With r²SCAN with HSE06 band edges, we obtain for K on Ba's site in Ba2Si3O8 in P21/c (site 4e at 0.08 0.23 0.11, in the growth that favours it most) (remark: further charges may be stable) a formation energy ΔE_f with the Fermi level at the center of the bandgap of -0.11 eV.

With r2SCAN meta-GGA, we obtain for rock-salt gallium(II) telluride in Fm-3m a DOS at E_F with SOC of 0.38 per eV per atom.